Simulation summary

Q: What does LDA give for PtPd₆Ag (No. 225)?
A: The electronic DOS in a window of about ±0.2 eV centered on the Fermi energy is 1.542 states/eV per atom.

Task: estimate the r²SCAN result for Ti₂ZnGe₃ (No. 38) (+2% biaxial strain in (100), no Poisson relaxation).
Answer: electronic DOS in a window of about ±0.2 eV centered on the Fermi energy 0.485 states/eV per atom, total energy per atom referenced to zero strain 9.743 meV atom⁻¹ and average of the two in-plane principal stresses (tension taken as positive) 4.704 GPa

Q: What does GGA-PBEsol give for ordered Al₀.₅Ga₁.₅NAs (No. 156)?
A: The electronic DOS in a window of about ±0.2 eV centered on the Fermi energy is 0.103 states/eV per atom.

Q: What does r²SCAN give for Zr₂Si (No. 140)?
A: The electronic DOS in a window of about ±0.2 eV centered on the Fermi energy is 0.463 states/eV per atom, the arithmetic mean of the Voigt and Reuss shear moduli is 96.67 GPa, the VRH Young's modulus is 233.0 GPa, the stiffness matrix element C11 is 242.2 GPa, the stiffness matrix element C12 is 74.55 GPa and the stiffness matrix element C13 is 74.76 GPa.